DFT results

ωB97M-V/SMD//B3LYP-D4 with 12 explicit outer waters predicts that [Al(SO4)(H2O)5]⁺(aq) = [Al(SO4)(OH)(H2O)4](aq) + H⁺(aq) (ligand, in any protonation state: sulfate) (remark: this method missed its lab check; the method's mean absolute error on like measurements is 1.6 log units) has a pK_a at 25 °C of 6.0 and a standard molar Gibbs energy of reaction at 25 °C of 34.3 kJ/mol.